Pa3P4 in I-43d was studied in HISS, where its mean density of states in a window of roughly ±0.4 eV centred on EF equals 0.704 states/eV per atom.
A neutral platinum-on-cobalt antisite (PtCo) in TiCoPtAl in R3m (32-atom simulation cell, with respect to the elemental phases) was studied in hybrid DFT (HSE06) (remark: doubtful: it includes the strain energy of another functional's geometry), where its formation energy equals 0.53 eV.
a (110)-oriented Li8Pb3 surface in C2/m (8.1 Å thick film) was studied in OFR2 (remark: doubtful: it includes the strain energy of another functional's geometry), where its surface energy equals 0.81 J m-2.
Within HISS, a two-dimensional (2D) nanosheet of Hf2TiSe6 is found to have an ionization potential of 6.28 eV.
Within PET-OMAD-S (machine-learned potential), Mg2AlIn3Te8 in C2 is found to have a polycrystalline shear wave velocity of 1.613 km s⁻¹ and a Debye temperature from elastic wave velocities of 165.6 K.
Within DFT (r2SCAN), VMn2Ga in Fm-3m (remark: doubtful) is found to have a ΔHf of -0.33 eV/atom.
Sc2InSe in R-3m was studied in DFT-PBEsol, where its bulk modulus equals 76 GPa.
Within DFT (LDA), TaW3S6Se2 in Pmm2 is found to have a mean density of states in a window of roughly ±0.4 eV centred on EF of 0.231 states/eV per atom.
A neutral nickel-on-zirconium antisite (NiZr) in ZrNiInSe3 in Cmcm (36 atoms per supercell) was studied in v2-sregTM, where its mean density of states in a window of roughly ±0.4 eV centred on EF equals 0.629 states/eV per atom.
Within hybrid DFT (HSE06), a (11-20)-oriented RuNi2Cu surface in P-6m2 (5.1 Å thick film) is found to have a magnetic moment per atom of 0.88 μB per atom.
Within HSEsol, a (010)-oriented BaScCuSe3 surface in P21/m (8.0 Å thick film) is found to have a calculated band-gap energy of 2.60 eV.
Within sX-LDA, the (10-10) surface of Al2O3 in P63/mmc (7.8 Å film) is found to have an ionization potential of 7.64 eV.
Within DFT (r2SCAN), PtPdAg14 in Amm2 is found to have a mean density of states in a window of roughly ±0.4 eV centred on EF of 0.293 states/eV per atom.
Within DFT (LDA), vanadium substituting for copper in C16 Al2Cu (doped with 6.25% vanadium) is found to have a mean density of states in a window of roughly ±0.4 eV centred on EF of 0.383 states/eV per atom.
Within DFT-PBEsol, Mg14AgIn in P4/mmm is found to have a mean density of states in a window of roughly ±0.4 eV centred on EF of 0.418 states/eV per atom.
a (110)-oriented NiCu3 surface in P4/mmm (5.3 Å thick film) was studied in HISS, where its mean density of states in a window of roughly ±0.2 eV centred on EF equals 0.325 states/eV per atom.